Task: estimate the DD-PBE0 result for the Vac_Pt⁰ defect in Li2PtF6 (P42/mnm) (36-atom supercell) (remark: doubtful: the k-mesh, or the interpolation on it, may be too coarse).
Answer: theoretical gap between filled and empty levels 1.480 eV

Q: What does PBEsol+SOC give for a vanadium-on-Ga substitution in 3R-CuGaO2 (14.3% V-doped)?
A: The theoretical gap between filled and empty levels is 0.115 eV.

Q: What does r2SCAN+SOC give for the Cr_Mn⁰ defect in MnCr2Se4 (Fd-3m) (28-atom supercell)?
A: The theoretical gap between filled and empty levels is 0.000 eV.

Task: estimate the HSE06 result for a neutral Cl vacancy (site 1 of 3) in TlMo2O2Cl7 (Pmmn) (24-atom cell).
Answer: theoretical gap between filled and empty levels 0.630 eV, net spin moment of the cell 3 μB and largest spin moment on one atom 0.867 μB